First-principles data

MgCl₂(101̄4) facet, ligand transfer Cl* + SiI(CH3)3 → I* + SiCl(CH3)3, which hands I to a top Mg atom (originally bonded to 5 Cl), 1.56 nm² cell; r2SCAN+rVV10; Bader charge of the reacting Mg atom at the transition state: 1.73 e; Bader charge of the reacting Cl atom at the transition state: -0.81 e; Bader charge of the reacting Si atom at the transition state: 2.73 e; Bader charge of the reacting I atom at the transition state: -0.69 e